Computed values

Formula; Space group; Case; Functional; Density of states within about 0.4 eV of the Fermi energy [states/eV per atom]
Sr2Ir2InSi; P4mm; -; r2SCAN+SOC; 0.443
InAl5; P4/mmm, no. 123; Ge(Al) center (site 1 of 3), 1 of 20 replaced; MS-PBEl; 0.416
Ba6PdAg5; C2/m, no. 12; -; HSE06; 0.718
Mg9AgIn2; P4/mmm, no. 123; Sn(In) center, 1 of 8 replaced; PBEsol; 0.405
LaPtSb; P63mc; -; r²SCAN; 0.323
PtPd3Se8; C2/m, no. 12; neutral Pt(i) center, 36-atom host supercell; optB88-vdW; 0.375
Pt2S2SeTe; Cm, no. 8; -; HSE06+D3(BJ); 0.096
Sr2IrAuIn4; Amm2, no. 38; neutral Va(In) center (12-fold site), 32-atom host supercell; HSE06; 0.416
NbWGeSi3; P4mm, no. 99; -; PBEsol; 0.255
Y2Pt3NiGe4; C222, no. 21; Al(Ge) center (site 2 of 3), 1 of 12 replaced; r²SCAN; 0.497
Ta4AlC3; P6_3/mmc, no. 194; Ge(C) center (site 1 of 2), x_Ge = 16.7%; r2SCAN+SOC; 0.430
PdAu3Al; C2/m; neutral N interstitial, 30-atom cell; HSE03; 0.249